Compound, Case, Functional, Remark, Result
clean TiN(100) surface, "ordered monolayer of the phosphonic acid C6H2F5O3P (R-PO(OH)2 → RPO3H* + ½ H2, R = pentafluorophenyl), 3.74 molecules per nm², 2 per cell", r2SCAN+rVV10 on rev-vdW-DF2 geometries, this kind of calculation missed its lab check; such changes were mostly too negative, ΔΦ 1.84 eV
bare Ta(110), "ordered monolayer of the phosphonic acid C6H6F9O3P (R-PO(OH)2 → RPO3H* + ½ H2, R = 1H,1H,2H,2H-perfluorohexyl), 3.72 molecules per nm², 2 per cell", optB88-vdW on rev-vdW-DF2 geometries, this kind of calculation missed its lab check; such changes were mostly too negative; noisy by about 0.05 eV, ΔΦ -0.35 eV
clean MgO(100) surface, "ordered monolayer of the amine C6H7N (R-NH2 → RNH2*, R = phenyl), 4.55 molecules per nm², 2 per cell", optB88-vdW on rev-vdW-DF2 geometries, this kind of calculation missed its lab check; such changes were mostly too negative; not every molecule is bonded to the surface, "ΔΦ (vacuum level shift, no band bending) -0.48 eV"
Co(0001) (clean surface), "ordered monolayer of the thiol C12H26S (R-SH → RS* + ½ H2, R = dodecyl), 5.44 molecules per nm², 2 per cell", rev-vdW-DF2, this kind of calculation missed its lab check; such changes were mostly too negative, ΔΦ -1.77 eV
Au(111) (clean surface), "ordered monolayer of the sulfonic acid C12H26O3S (R-SO3H → RSO3* + ½ H2, R = dodecyl), 4.58 molecules per nm², 1 per cell", BEEF-vdW on rev-vdW-DF2 geometries, this kind of calculation missed its lab check; such changes were mostly too negative; without the herringbone reconstruction, ΔΦ -1.20 eV
bare β-Ga₂O₃(010), "ordered monolayer of the alcohol C8H18O (R-OH → RO* + H*, R = octyl, H* on a surface anion), 4.37 molecules per nm², 3 per cell", optB88-vdW on rev-vdW-DF2 geometries, this kind of calculation missed its lab check; such changes were mostly too negative, "ΔΦ (vacuum level shift, no band bending) -1.74 eV"
W(110) (clean surface), "ordered monolayer of the carboxylic acid C12H22O2 (R-COOH → RCOO* + ½ H2, R = undec-10-enyl), 4.04 molecules per nm², 2 per cell", r2SCAN+rVV10 on rev-vdW-DF2 geometries, "this kind of calculation missed its lab check; such changes were mostly too negative; a carboxylate has bent over, and binds through its carbon too", ΔΦ -1.42 eV
Ni(111) (clean surface), "ordered monolayer of the carboxylic acid C13H26O2 (R-COOH → RCOO* + ½ H2, R = dodecyl), 5.5 molecules per nm², 2 per cell", optB88-vdW on rev-vdW-DF2 geometries, this kind of calculation missed its lab check; such changes were mostly too negative; noisy by about 0.05 eV, ΔΦ -1.48 eV
bare α-Al2O3(1-102), "ordered monolayer of the amine C18H39N (R-NH2 → RNH2*, R = octadecyl), 2.74 molecules per nm², 2 per cell", optB88-vdW on rev-vdW-DF2 geometries, this kind of calculation missed its lab check; such changes were mostly too negative, "ΔΦ (vacuum level shift, no band bending) -1.84 eV"
"HfO₂(001) (monoclinic, clean surface)", "ordered monolayer of the carboxylic acid C7H5F9O2 (R-COOH → RCOO* + H*, R = 1H,1H,2H,2H-perfluorohexyl, H* on a surface anion), 2.53 molecules per nm², 2 per cell", rev-vdW-DF2, this kind of calculation missed its lab check; such changes were mostly too negative; the surface may rebuild to a lower form; includes a rearrangement of the surface, "ΔΦ (vacuum level shift, no band bending) -1.31 eV"
clean NiAl(110) surface, "ordered monolayer of the thiol C10H5F17S (R-SH → RS* + ½ H2, R = 1H,1H,2H,2H-perfluorodecyl), 2.89 molecules per nm², 1 per cell", r2SCAN+rVV10 on rev-vdW-DF2 geometries, this kind of calculation missed its lab check; such changes were mostly too negative, ΔΦ -0.13 eV
Pt(111) (clean surface), "ordered monolayer of the phosphonic acid C7H9O3P (R-PO(OH)2 → RPO3H* + ½ H2, R = benzyl), 4.28 molecules per nm², 2 per cell", r2SCAN+rVV10 on rev-vdW-DF2 geometries, this kind of calculation missed its lab check; such changes were mostly too negative, ΔΦ -1.78 eV
Cu(110) (clean surface), "ordered monolayer of the thiol C12H26S (R-SH → RS* + ½ H2, R = dodecyl), 3.72 molecules per nm², 1 per cell", BEEF-vdW on rev-vdW-DF2 geometries, this kind of calculation missed its lab check; without the metal adatoms that real thiolates bind; such changes were mostly too negative; a thicker slab binds a little more weakly, ΔΦ -0.64 eV
unpassivated (10-10) face of wurtzite ZnO, "ordered monolayer of the sulfonic acid C18H38O3S (R-SO3H → RSO3* + H*, R = octadecyl, H* on a surface anion), 2.39 molecules per nm², 2 per cell", BEEF-vdW on rev-vdW-DF2 geometries, this kind of calculation missed its lab check; such changes were mostly too negative, "ΔΦ (vacuum level shift, no band bending) -0.17 eV"
"bare tetragonal W2N(001), of the β-Mo2N type", "ordered monolayer of the amine C8H19N (R-NH2 → RNH2*, R = octyl), 5.46 molecules per nm², 1 per cell", optB88-vdW on rev-vdW-DF2 geometries, "this kind of calculation missed its lab check; such changes were mostly too negative; noisy by about 0.05 eV; its size may be too small, as electrons can leak through the layer", ΔΦ -2.53 eV
"ZrO₂(001) (monoclinic, clean surface)", "ordered monolayer of the amine C6H7N (R-NH2 → RNH2*, R = phenyl), 3.73 molecules per nm², 1 per cell", rev-vdW-DF2, this kind of calculation missed its lab check; such changes were mostly too negative; the surface may rebuild to a lower form, "ΔΦ (vacuum level shift, no band bending) -1.67 eV"
clean AlN(10-10) surface, "ordered monolayer of the phosphonic acid C11H25O3P (R-PO(OH)2 → RPO3H* + H*, R = undecyl, H* on a surface anion), 2.59 molecules per nm², 2 per cell", optB88-vdW on rev-vdW-DF2 geometries, "this kind of calculation missed its lab check; such changes were mostly too negative; protons moved, so the layer isn't quite the equation's product", "ΔΦ (vacuum level shift, no band bending) 1.65 eV"
clean GaN(10-10) surface, "ordered monolayer of C6H6O (R-OH → RO* + H*, R = phenyl, H* on a surface anion), 4.06 molecules per nm², 2 per cell", r2SCAN+rVV10 on rev-vdW-DF2 geometries, this kind of calculation missed its lab check; such changes were mostly too negative, "ΔΦ (vacuum level shift, no band bending) -0.35 eV"
Ru(10-10) (clean surface), "ordered monolayer of the phosphonic acid C8H19O3P (R-PO(OH)2 → RPO3H* + ½ H2, R = octyl), 4.36 molecules per nm², 1 per cell", r2SCAN+rVV10 on rev-vdW-DF2 geometries, this kind of calculation missed its lab check; such changes were mostly too negative, ΔΦ -1.49 eV
bare hexagonal La2O3(0001), "ordered monolayer of the carboxylic acid C13H26O2 (R-COOH → RCOO* + H*, R = dodecyl, H* on a surface anion), 4.99 molecules per nm², 2 per cell", optB88-vdW on rev-vdW-DF2 geometries, this kind of calculation missed its lab check; such changes were mostly too negative; includes a rearrangement of the surface, "ΔΦ (vacuum level shift, no band bending) -0.42 eV"
"bare tetragonal SrTiO3(001), SrO-ended", "ordered monolayer of the phosphonic acid C10H6F17O3P (R-PO(OH)2 → RPO3H* + H*, R = 1H,1H,2H,2H-perfluorodecyl, H* on a surface anion), 2.2 molecules per nm², 2 per cell", BEEF-vdW on rev-vdW-DF2 geometries, "this kind of calculation missed its lab check; such changes were mostly too negative; protons moved, so the layer isn't quite the equation's product; includes a rearrangement of the surface", "ΔΦ (vacuum level shift, no band bending) 2.52 eV"
bare Mo(110), "ordered monolayer of the phosphonic acid C7H9O3P (R-PO(OH)2 → RPO3H* + ½ H2, R = benzyl), 4.77 molecules per nm², 2 per cell", optB88-vdW on rev-vdW-DF2 geometries, this kind of calculation missed its lab check; such changes were mostly too negative; noisy by about 0.05 eV, ΔΦ -2.31 eV